{"compound": "SnPtNd", "space_group": "Pnma", "method": "r²SCAN", "ħω_p (intraband, unscreened) [eV]": 3.48, "minimum unscreened ħω_p over polarizations [eV]": 2.86, "lowest bulk plasmon energy [eV]": 13.56, "solar absorptance at zero transmittance [%]": 49, "daylight transmittance of a 10 nm film [%]": 36, "bandwidth of hyperbolic dispersion [eV]": 0.00}
{"compound": "ZrYbAs2", "space_group": "R-3m", "method": "r²SCAN", "ħω_p (intraband, unscreened) [eV]": 2.18, "lowest bulk plasmon energy [eV]": 17.57, "solar absorptance at zero transmittance [%]": 56, "daylight transmittance of a 10 nm film [%]": 34, "bandwidth of hyperbolic dispersion [eV]": 0.00, "average interband dielectric loss factor ε″ over the 800–2500 nm band": 23}
{"compound": "Ga2Au3Mg2", "space_group": "C2/m", "method": "r²SCAN", "ħω_p (intraband, unscreened) [eV]": 5.78, "minimum unscreened ħω_p over polarizations [eV]": 3.62, "lowest bulk plasmon energy [eV]": 11.50, "plasmonic figure of merit −ε′/ε″ at 633 nm": 0.15, "solar absorptance at zero transmittance [%]": 33, "daylight transmittance of a 10 nm film [%]": 20}
{"compound": "AuMgP", "space_group": "P3m1", "method": "r²SCAN", "ħω_p (intraband, unscreened) [eV]": 3.95, "minimum unscreened ħω_p over polarizations [eV]": 3.49, "lowest bulk plasmon energy [eV]": 14.92, "onset of interband transitions [eV]": 0.70, "solar absorptance at zero transmittance [%]": 62, "daylight transmittance of a 10 nm film [%]": 60}
{"compound": "Rh5Sc6Si", "space_group": "Cmmm", "method": "r²SCAN", "ħω_p (intraband, unscreened) [eV]": 3.80, "minimum unscreened ħω_p over polarizations [eV]": 3.60, "lowest bulk plasmon energy [eV]": 12.65, "plasmonic figure of merit −ε′/ε″ at 633 nm": 0.51, "solar absorptance at zero transmittance [%]": 41, "daylight transmittance of a 10 nm film [%]": 49}
{"compound": "Cu2Th", "space_group": "P6/mmm", "method": "r²SCAN", "ħω_p (intraband, unscreened) [eV]": 4.80, "minimum unscreened ħω_p over polarizations [eV]": 4.02, "lowest bulk plasmon energy [eV]": 13.72, "plasmonic figure of merit −ε′/ε″ at 633 nm": 1.0, "solar absorptance at zero transmittance [%]": 33, "daylight transmittance of a 10 nm film [%]": 31}
{"compound": "Bi2PtLa", "space_group": "P4/nmm", "method": "r2SCAN+rVV10", "ħω_p (intraband, unscreened) [eV]": 4.53, "minimum unscreened ħω_p over polarizations [eV]": 3.03, "lowest bulk plasmon energy [eV]": 12.22, "plasmonic figure of merit −ε′/ε″ at 633 nm": 0.33, "solar absorptance at zero transmittance [%]": 40, "daylight transmittance of a 10 nm film [%]": 37}
{"compound": "Sn4Ni4La3", "space_group": "Immm", "method": "r²SCAN", "ħω_p (intraband, unscreened) [eV]": 3.01, "minimum unscreened ħω_p over polarizations [eV]": 2.30, "lowest bulk plasmon energy [eV]": 13.04, "solar absorptance at zero transmittance [%]": 49, "daylight transmittance of a 10 nm film [%]": 37, "bandwidth of hyperbolic dispersion [eV]": 0.00}
{"compound": "PdCaAs2", "space_group": "Cmcm", "method": "r²SCAN", "ħω_p (intraband, unscreened) [eV]": 4.93, "minimum unscreened ħω_p over polarizations [eV]": 2.77, "lowest bulk plasmon energy [eV]": 15.35, "plasmonic figure of merit −ε′/ε″ at 633 nm": 0.49, "solar absorptance at zero transmittance [%]": 42, "daylight transmittance of a 10 nm film [%]": 47}
{"compound": "AcMgPtZn2", "space_group": "Imm2", "method": "r²SCAN", "ħω_p (intraband, unscreened) [eV]": 5.32, "minimum unscreened ħω_p over polarizations [eV]": 4.81, "lowest bulk plasmon energy [eV]": 11.96, "plasmonic figure of merit −ε′/ε″ at 633 nm": 1.2, "solar absorptance at zero transmittance [%]": 30, "daylight transmittance of a 10 nm film [%]": 35}
{"compound": "TaTi3Sc2N6", "space_group": "C2/m", "method": "r²SCAN", "ħω_p (intraband, unscreened) [eV]": 5.26, "minimum unscreened ħω_p over polarizations [eV]": 4.41, "lowest bulk plasmon energy [eV]": 2.70, "width of the transparency window above the plasmon [eV]": 0.00, "plasmonic figure of merit −ε′/ε″ at 633 nm": 2.8, "solar absorptance at zero transmittance [%]": 27}
{"compound": "Sn5Ga2La4", "space_group": "P2/m", "method": "r²SCAN", "ħω_p (intraband, unscreened) [eV]": 2.94, "minimum unscreened ħω_p over polarizations [eV]": 2.45, "lowest bulk plasmon energy [eV]": 12.84, "plasmonic figure of merit −ε′/ε″ at 633 nm": 0.00, "solar absorptance at zero transmittance [%]": 45, "daylight transmittance of a 10 nm film [%]": 24}
{"compound": "Rh2MgSrGe2", "space_group": "P4mm", "method": "r²SCAN", "ħω_p (intraband, unscreened) [eV]": 3.60, "minimum unscreened ħω_p over polarizations [eV]": 3.39, "lowest bulk plasmon energy [eV]": 13.84, "solar absorptance at zero transmittance [%]": 49, "daylight transmittance of a 10 nm film [%]": 29, "bandwidth of hyperbolic dispersion [eV]": 0.00}
{"compound": "Mo5W2", "space_group": "R-3m", "method": "r²SCAN", "ħω_p (intraband, unscreened) [eV]": 7.70, "minimum unscreened ħω_p over polarizations [eV]": 7.62, "lowest bulk plasmon energy [eV]": 10.98, "solar absorptance at zero transmittance [%]": 35, "daylight transmittance of a 10 nm film [%]": 15, "bandwidth of hyperbolic dispersion [eV]": 0.00}
{"compound": "Zn10Pd2Ca", "space_group": "Fmmm", "method": "r²SCAN", "ħω_p (intraband, unscreened) [eV]": 5.96, "minimum unscreened ħω_p over polarizations [eV]": 5.53, "lowest bulk plasmon energy [eV]": 11.86, "plasmonic figure of merit −ε′/ε″ at 633 nm": 1.5, "solar absorptance at zero transmittance [%]": 21, "daylight transmittance of a 10 nm film [%]": 29}
{"compound": "CaYCuGa", "space_group": "F-43m", "method": "r²SCAN", "ħω_p (intraband, unscreened) [eV]": 4.63, "lowest bulk plasmon energy [eV]": 11.70, "solar absorptance at zero transmittance [%]": 45, "daylight transmittance of a 10 nm film [%]": 31, "average interband dielectric loss factor ε″ over the 800–2500 nm band": 21}